Calculated properties

Within r²SCAN, the strontium europium zinc nitride SrEuZnN₂ [I4mm] is found to have a magnetisation of 0.91 T and a spin polarisation at Fermi level of 94 %.

the silver copper cobalt oxide Ag₂CuCoO₄ [P2/m] was studied in HSE06, where its calculated band gap equals 1.37 eV.

Within r²SCAN, the yttrium palladium selenide Y₄PdSe₃ [Cmmm] is found to have a nearest neighbours (Y–Pd) of 2.80 Å and a nearest neighbours (Y–Se) of 2.89 Å.

Sc6Ge2PTe3 [C2/m] was studied in r²SCAN, where its wavelength (dip in reflectance) equals 500 nm and its reflectance (dip in reflectance) equals 35 %.